Calculated properties

HSE06 on r²SCAN geometries predicts that an O atom (bonded to 4 In; 3.25 Å from the defect) at an O vacancy holding two H (charge +2; as one H on metal and a hydroxyl; the missing O was bonded to 3 In; nearest metals In at 2.2 Å, In at 2.3 Å, In at 2.4 Å, In at 3.2 Å and In at 3.2 Å) in amorphous form of In2O3 (remark: such values missed their lab check; a learned potential made the glass) has an electric quadrupole coupling constant C_Q of the O-17 nucleus of -3.07 MHz.

HSE06 on r²SCAN geometries predicts that an O atom (bonded to 3 In; 3.44 Å from the defect) at an O vacancy holding one H (charge -1; as H on metal; the missing O was bonded to 1 In and 2 Ga; nearest metals Ga at 1.5 Å, In at 1.6 Å, Ga at 2.3 Å, Ga at 3.3 Å and In at 3.4 Å) in amorphous In-Ga mixed oxide with a molar In-to-Ga ratio of 1:2 (remark: such values missed their lab check; a learned potential made the glass; metals trap two of the electrons, and in HSE06 such forms are almost never as stable as charge +1) has an electric quadrupole coupling constant C_Q of the O-17 nucleus of 5.03 MHz.

r²SCAN with semicore states gives an O atom (bonded to 3 In at 2.15 to 2.19 Å) in amorphous In-Zn mixed oxide with a molar In-to-Zn ratio of 2:1 (pristine, quenched model 7) (remark: such values missed their lab check; a learned potential made the glass) an electric quadrupole coupling constant C_Q of the O-17 nucleus of 2.97 MHz.

LAK on r²SCAN geometries gives an O atom (bonded to 1 In, 1 Ga and 1 Zn; to 2 In, 1 Ga and 1 Zn without the defect; 3.19 Å from the defect) at an O vacancy (charge +2; the missing O was bonded to 2 In and 2 Ga; nearest metals Ga at 2.4 Å, In at 2.5 Å, Ga at 2.6 Å, In at 2.9 Å and In at 3.6 Å) in amorphous 2:3:1 indium-gallium-zinc oxide (remark: such values missed their lab check; a learned potential made the glass) an electric quadrupole coupling constant C_Q of the O-17 nucleus of 3.62 MHz.

LAK on r²SCAN geometries predicts that an O atom (bonded to 2 In and 2 Zn; 2.61 Å from the defect) at an O vacancy holding one H (charge -1; as H on metal; the missing O was bonded to 2 In and 1 Zn; nearest metals Zn at 1.9 Å, In at 2.1 Å, In at 2.2 Å, Zn at 2.6 Å and Zn at 2.9 Å) in amorphous In-Zn oxide (In:Zn = 1:3) (remark: such values missed their lab check; a learned potential made the glass; it may ionize in a larger cell; metals trap two of the electrons, and in HSE06 such forms are almost never as stable as charge +1) has an electric quadrupole coupling constant C_Q of the O-17 nucleus of -1.61 MHz.

DFT (r2SCAN) predicts that an O atom (bonded to 3 In and 1 Ga; 2.98 Å from the defect) at an O vacancy holding one H (charge -1; as H on metal; the missing O was bonded to 2 In and 2 Ga; nearest metals Ga at 1.8 Å, In at 2.3 Å, In at 2.6 Å, Ga at 3.4 Å and Ga at 3.5 Å) in amorphous In-Ga mixed oxide with a molar In-to-Ga ratio of 3:1 (remark: such values missed their lab check; a learned potential made the glass; the structure isn't a minimum in HSE06; it may ionize in a larger cell; metals trap two of the electrons, and in HSE06 such forms are almost never as stable as charge +1; includes a lasting rearrangement of the glass) has an electric quadrupole coupling constant C_Q of the O-17 nucleus of -3.22 MHz and an EFG tensor asymmetry of 0.83.

LAK on r²SCAN geometries predicts that an O atom (bonded to 2 In; to 3 In without the defect; 3.02 Å from the defect) at interstitial H (charge -1; as a hydroxyl; nearest metals Ga at 2.5 Å, In at 2.5 Å, In at 2.9 Å, In at 2.9 Å and Ga at 2.9 Å) in amorphous In-Ga mixed oxide with a molar In-to-Ga ratio of 2:1 (remark: such values missed their lab check; a learned potential made the glass; metals trap two of the electrons, and in HSE06 such forms are almost never as stable as charge +1; includes a lasting rearrangement of the glass) has an electric quadrupole coupling constant C_Q of the O-17 nucleus of 3.73 MHz.

HSE06 on r²SCAN geometries gives an O atom (bonded to 5 Zn; 3.06 Å from the defect) at interstitial H (charge -1; as H on metal; nearest metals Zn at 1.7 Å, Zn at 1.7 Å, Zn at 2.6 Å, Zn at 2.7 Å and Zn at 2.9 Å) in amorphous In-Zn oxide (In:Zn = 1:2) (remark: such values missed their lab check; a learned potential made the glass; usually not the lowest form at this charge; includes a lasting rearrangement of the glass) an electric quadrupole coupling constant C_Q of the O-17 nucleus of 2.03 MHz.

HSE06 on r²SCAN geometries gives an O atom (neighbours Ga at 1.88 Å (which has 4 O), Ga at 1.93 Å (5 O), Ga at 1.95 Å (5 O); 2.73 Å from the defect) at an O vacancy holding two H (charge 0; as two H on metals; the missing O was bonded to 1 In and 2 Ga; nearest metals Ga at 1.6 Å, Ga at 2.1 Å, In at 2.4 Å, Ga at 3.2 Å and Ga at 3.6 Å) in amorphous In-Ga mixed oxide with a molar In-to-Ga ratio of 1:5 (remark: such values missed their lab check; a learned potential made the glass) an electric quadrupole coupling constant C_Q of the O-17 nucleus of 4.59 MHz and an EFG tensor asymmetry of 0.12.

HSE06 on r²SCAN geometries gives an O atom (bonded to 2 Ga and 1 Zn; 2.88 Å from the defect) at interstitial H (charge -1; as H on metal; nearest metals Ga at 1.6 Å, Ga at 2.5 Å, Zn at 2.7 Å, Ga at 2.8 Å and Zn at 3.0 Å) in amorphous Ga-Zn mixed oxide with a molar Ga-to-Zn ratio of 1:1 (remark: such values missed their lab check; a learned potential made the glass; usually not the lowest form at this charge; includes a lasting rearrangement of the glass) an electric quadrupole coupling constant C_Q of the O-17 nucleus of 4.10 MHz.

r²SCAN with semicore states predicts that an O atom (bonded to 3 Ga at 1.91 to 2.07 Å) in amorphous Ga-Zn oxide (Ga:Zn = 5:1) (defect-free, quenched sample 6) (remark: such values missed their lab check; a learned potential made the glass) has an electric quadrupole coupling constant C_Q of the O-17 nucleus of 4.72 MHz.

LAK on r²SCAN geometries gives an O atom (bonded to 2 Ga and 1 Zn; 3.91 Å from the defect) at interstitial H (charge -1; as a hydroxyl; nearest metals Zn at 2.5 Å, In at 2.5 Å, Zn at 2.5 Å, In at 2.6 Å and Zn at 2.6 Å) in a-InGaZnO4 obtained at a quenching rate of 3 K ps⁻¹ (remark: such values missed their lab check; a learned potential made the glass; it may ionize in a larger cell; metals trap two of the electrons, and in HSE06 such forms are almost never as stable as charge +1; includes a lasting rearrangement of the glass; the sign means little, as η is near 1) an electric quadrupole coupling constant C_Q of the O-17 nucleus of 4.48 MHz.

HSE06 on r²SCAN geometries predicts that an O atom (bonded to 2 Ga and 2 Zn; 2.81 Å from the defect) at an O vacancy holding one H (charge -1; as H on metal; the missing O was bonded to 2 Ga and 1 Zn; nearest metals Ga at 1.7 Å, Zn at 2.0 Å, Ga at 2.5 Å, Zn at 3.0 Å and Ga at 3.1 Å) in amorphous Ga-Zn mixed oxide with a molar Ga-to-Zn ratio of 2:1 (remark: such values missed their lab check; a learned potential made the glass; metals trap two of the electrons) has an electric quadrupole coupling constant C_Q of the O-17 nucleus of -4.06 MHz.

LAK on r²SCAN geometries predicts that an O atom (bonded to 1 In, 1 Ga and 2 Zn; 3.89 Å from the defect) at interstitial H (charge -1; as a hydroxyl; nearest metals Ga at 2.4 Å, Ga at 2.6 Å, Ga at 2.6 Å, Zn at 2.7 Å and Zn at 2.8 Å) in amorphous 1:1:4 indium-gallium-zinc oxide (remark: such values missed their lab check; a learned potential made the glass; it may ionize in a larger cell; metals trap two of the electrons, and in HSE06 such forms are almost never as stable as charge +1; includes a lasting rearrangement of the glass) has an electric quadrupole coupling constant C_Q of the O-17 nucleus of -1.48 MHz.

HSE06 on r²SCAN geometries predicts that an O atom (bonded to 1 In and 2 Ga; 3.72 Å from the defect) at interstitial H (charge -1; as a hydroxyl; nearest metals Zn at 2.3 Å, In at 2.5 Å, Zn at 2.5 Å, In at 2.7 Å and In at 3.0 Å) in amorphous 3:1:1 indium-gallium-zinc oxide (remark: such values missed their lab check; a learned potential made the glass; metals trap two of the electrons, and in HSE06 such forms are almost never as stable as charge +1) has an electric quadrupole coupling constant C_Q of the O-17 nucleus of 5.42 MHz.

LAK on r²SCAN geometries gives an O atom (bonded to 4 Zn; 3.04 Å from the defect) at interstitial H (charge -1; as H on metal; nearest metals Zn at 1.7 Å, Zn at 1.7 Å, Ga at 2.9 Å, Zn at 3.2 Å and Zn at 3.2 Å) in amorphous Ga-Zn mixed oxide with a molar Ga-to-Zn ratio of 1:5 (remark: such values missed their lab check; a learned potential made the glass; usually not the lowest form at this charge) an electric quadrupole coupling constant C_Q of the O-17 nucleus of 2.33 MHz.